Computed values

Compound; Space group; System; Theory; Calculated band gap [eV]
spinel CdAl2O4; Fd-3m; +1.6% uniaxial strain along [001], other dimensions held; LDA; 2.7